First-principles data

Within Stillinger-Weber (force field), CdZn5Te6 in P3m1 is found to have a bulk modulus of 50 GPa.
CrFeCo2P2 in P-62m was studied in PET-OMat-S (machine-learned potential), where its bulk modulus equals 186 GPa.
the molybdenum antimonide MoSb in Pm-3m was studied in DFT (r2SCAN), where its bulk modulus equals 173 GPa.
Within r2SCAN+rVV10, the magnesium zinc oxide Mg3ZnO4 in P4/mmm is found to have a bulk modulus of 176 GPa.
the barium hafnium zirconium oxide Ba3HfZr2O9 in Cmmm was studied in SevenNet-l3i5 (machine-learned potential), where its bulk modulus equals 151 GPa.
Within MACE-MPA-0 (machine-learned potential), the strontium titanium tin oxide SrTi2SnO6 in P4/mmm is found to have a bulk modulus of 179 GPa.
the lutetium yttrium aluminum oxide LuYAl2O6 in P-3m1 was studied in DFT-PBEsol, where its bulk modulus equals 191 GPa.
BiK2SbTe4 in C2/m was studied in PET-MAD-S 1.6 (machine-learned potential), where its bulk modulus equals 25 GPa.
Within MACE-MPA-0 (machine-learned potential), intermetallic NiPtAu2 in P-6m2 is found to have a bulk modulus of 172 GPa.
Within PET-MAD-S 1.6 (machine-learned potential), VMo3N4 in P2/m is found to have a bulk modulus of 286 GPa.
Within MACE-MPA-0 (machine-learned potential), the zirconium molybdenum indium telluride Zr2Mo2InTe8 in Imm2 is found to have a bulk modulus of 42 GPa.
Within SevenNet-0 (machine-learned potential), the gallium indium arsenide GaIn3As4 in Pmm2 is found to have a bulk modulus of 45 GPa.